Computed values

When TaVO5 (space group P21/m) is calculated with DFT-PBEsol, the smallest interatomic separation is 1.602 Å. We ran DFT-PBE on the (001) face of argutite (GeO2) (film 10.2 angstroms in thickness) (remark: doubtful) and found that its smallest interatomic separation is 1.812 Å. We ran DFT-PBEsol on NiCoSi2 (space group #4) and found that its smallest interatomic separation is 2.299 Å. When Cu2Ni2Ru (space group #12) is calculated with DFT-PBEsol, the smallest interatomic separation is 2.478 Å. We ran DFT-PBE on ordered RuGe0.5Si0.5 (space group #4) and found that its smallest interatomic separation is 2.408 Å. We ran DFT-PBEsol on Ge2BiSbTe5 (space group #8) and found that its smallest interatomic separation is 2.737 Å. When TaTiGe2Si2 (space group #5) is calculated with DFT-PBEsol, the smallest interatomic separation is 2.554 Å. When the (100) surface of BaCdAsF (space group P4/nmm) (8.8 Å film) is calculated with DFT-r2SCAN (remark: doubtful), the smallest interatomic separation is 2.522 Å. We ran DFT-PBEsol on AlAsN2O (space group #9) and found that its smallest interatomic separation is 1.700 Å. We ran DFT-PBEsol on the (10-10) surface of NiAs-type NiTe (space group P63/mmc) (3.4 Å film) (remark: doubtful) and found that its smallest interatomic separation is 2.576 Å. We ran DFT-r2SCAN on wolframite-type NbScO4 and found that its smallest interatomic separation is 1.882 Å. When ordered ZrGe0.5Si1.5 (space group #12) is calculated with DFT-PBE, the smallest interatomic separation is 2.427 Å. When VTiGeSi3 (space group #5) is calculated with DFT-PBE, the smallest interatomic separation is 2.512 Å. When β-AlGaO3 is calculated with DFT-PBE, the smallest interatomic separation is 1.853 Å. When MgLa2TiO6 (space group P21/c) is calculated with DFT-PBE, the smallest interatomic separation is 1.974 Å. We ran DFT-PBEsol on Sn4Ni3 (space group #12) and found that its smallest interatomic separation is 2.516 Å. When ordered Sc0.8Al0.2N (space group #12) is calculated with DFT-PBEsol, the smallest interatomic separation is 2.131 Å. When NiPdGe2 (space group #11) is calculated with DFT-PBE, the smallest interatomic separation is 2.358 Å. We ran DFT-PBEsol on AlBN2 (space group #8) and found that its smallest interatomic separation is 1.488 Å. We ran DFT-PBE on GeSnO4 (space group P21/c) and found that its smallest interatomic separation is 1.887 Å. We ran DFT-PBEsol on Ni3Pt2 (space group #12) and found that its smallest interatomic separation is 2.530 Å. When YNbO4 (space group P2/c) is calculated with DFT-PBE, the smallest interatomic separation is 1.866 Å. We ran DFT-PBE on Al3Ag (space group #13) and found that its smallest interatomic separation is 2.831 Å. We ran DFT-PBE on NbAs2 (space group #12) and found that its smallest interatomic separation is 2.486 Å.